First-principles data

Mg5CdTe2SSe3 (space group Pmm2) was studied in hybrid DFT (HSE06) (remark: doubtful: the cell and its end members may not have kept one structure), where its ΔH_mix relative to Mg₅CdS₃Se₃ (Pmm2) and Mg₅CdTe₃Se₃ (Pmm2) equals 16.08 meV/atom.